Computed values

DFT-r2SCAN gives Y on W's site in amorphous W4N (mean over sites) (remark: not checked against measurements; a learned potential made the glass) a substitutional defect formation energy (bulk Y and bulk W reservoirs) of 1.34 eV.
HSE06 ΔSCF on r2SCAN geometries gives the Mg_{Sc}-Mg_{Sc} associate in cubic scandium oxide (charge 0, on the Sc site with 6 O at 2.08 to 2.16 Å and the Sc site with 6 O at 2.12 Å, atom: Mg with 6 O at 2.07 to 2.34 Å, part of the defect) (remark: such values missed their lab check, which had only other elements; the frozen core may make Mg's shifts 10 to 20% too large) a Mg 2p BE shift referenced to the magnesium-on-scandium defect with charge -1 of 0.36 eV.
r2SCAN-D4/SMD//B3LYP-D4 predicts that HF attack on the phosphosilicate glass (PSG) model cluster SiF3-OPO(OH)2 in water with rupture of the Si–O bond (associative attack at 1 molar etchant, with 3 more water molecules included explicitly) (remark: this method missed its lab check) has a Gibbs free energy of the product complex relative to the separated reactants at 25 °C of -51.3 kJ mol⁻¹.
RPBE//r2SCAN+rVV10 gives the etch step (*N)2SiF2 + HF(g) + HF(g) → (*N)SiF3 + *NH + HF(g) (HF breaking the Si-N back bond, with a second HF as the proton's relay; once the site has reacted with 1 HF) on a-Si3N4 (NH2 areal density = 4.3 nm⁻², NH areal density = 4.3 nm⁻²) (central Si with r(Si–F) = 1.59, 1.61 Å and r(Si–N) = 1.73, 1.75 Å before reaction, scissile bond 1.73 Å, A_cell = 1.16 nm²) (remark: not checked against measurements; a better way to the gas may need less; its edge-sharing tetrahedra may be unusually reactive; one patch of a glass that a learned potential made; one site of one small amorphous model; the surface is metastable, as it has a lower form) a desorption energy of the gas-phase product of 0.46 eV.
G0W0@ωB97X-D3(BJ)//ωB97X-D3(BJ) gives gaseous TePh2 (name: diphenyltellurium) (remark: not checked against measurements) a binding energy of the occupied level numbered 20 from the HOMO, degenerate sets counted once of 23.5 eV, a binding energy of the occupied level numbered 21 from the HOMO, degenerate sets counted once of 23.7 eV and a binding energy of the occupied level numbered 22 from the HOMO, degenerate sets counted once of 26.3 eV.
G0W0@ωB97X-D3(BJ)//ωB97X-D3(BJ) gives gaseous SiCl2(NH2)2 (name: diaminodichlorosilane) (remark: not checked against measurements) a binding energy of the occupied level numbered 11 from the HOMO, degenerate sets counted once of 24.9 eV, a binding energy of the occupied level numbered 12 from the HOMO, degenerate sets counted once of 25.4 eV, a binding energy of the occupied level numbered 13 from the HOMO, degenerate sets counted once of 27.2 eV and a binding energy of the occupied level numbered 14 from the HOMO, degenerate sets counted once of 27.8 eV.
DFT-HSE06 gives an O vacancy in amorphous Ga-Sn oxide (Ga:Sn = 1:1) (remark: a learned potential made the glass; not checked against measurements; the RPA puts such levels lower in energy; some of its traps are shallow in r2SCAN, and may ionise in a larger cell; at some sites another trap is over 1 eV lower) a σ of ε(+2/0) over sites of 0.57 eV, a site-to-site standard deviation of the +2/0 thermodynamic transition level, allowing any energy-lowering hop in each charge state of 0.58 eV and a standard deviation over sites of the +2/0 transition level, both charges at one site of 0.47 eV.
RPBE-D3//r2SCAN+rVV10 gives SiMe2(NMe2)2 adsorbed on bare In0.5Ga0.5As(110) (intact molecule, surface coverage 0.69 nm^-2) (remark: the same calculation in r2SCAN+rVV10 missed its lab check; the alloy is an ordered stand-in) an energy of adsorption, negative when adsorption is favorable of -0.92 eV.
r2SCAN on HSE06 geometries predicts that Pt_{Zr} in monoclinic zirconia (charge +1, spin 1/2, about C1 symmetry, nucleus: O with 3 Zr at 2.05 to 2.19 Å, 2.79 Å from the atom with the most spin) (remark: in a test radical the isotropic part was over 25% off the all-electron value) has an isotropic hyperfine interaction with the oxygen-17 nucleus of -5.81 MHz and an A_dip(¹⁷O) (A∥ = A_iso + 2A_dip) of -5.28 MHz.
ωB97M-V//ωB97X-D3(BJ) predicts that the gas-phase ion-pair formation e⁻ + Ga(OH)(Me-amd)2 → Ga(Me-amd)2⁺ + OH⁻ + e⁻ (Me-amd: N,N'-dimethylacetamidinato) (remark: not checked against measurements) has a thermodynamic threshold (T = 0 K) of 7.02 eV.
LAK on r2SCAN geometries gives an O atom (bonded to 1 Ga and 2 Zn; 3.50 Å from the defect) at an O vacancy (charge +2; the missing O was bonded to 1 Ga and 3 Zn; nearest metals Zn at 2.0 Å, Zn at 2.5 Å, Zn at 2.8 Å, Zn at 2.8 Å and Ga at 3.0 Å) in a-InGaZnO (In:Ga:Zn = 1:3:6) (remark: such values missed their lab check; a learned potential made the glass; includes a lasting rearrangement of the glass) a ¹⁷O C_Q of 5.51 MHz.
ωB97X-D3(BJ) gives the gas-phase protonolysis TS for BHBr2 + H2 → BH2Br + HBr (singlet PES) a length of the breaking B–Br bond of 2.28 Å, a Mayer bond order of the breaking B–Br bond of 0.66, a d(H–H) of the breaking bond of 1.15 Å, a Mayer BO (H-H, breaking) of 0.26, a length of the developing boron–hydrogen bond of 1.26 Å and a MBO(B···H) for the bond being formed of 0.66.